DFT results

Task: estimate the r2SCAN+D3(BJ) result for InBiSe2 in R-3m.
Answer: formation energy per atom -0.43 eV per atom

Q: What does PBEsol give for NiGe2 in Fm-3m?
A: The formation energy per atom is -0.23 eV per atom.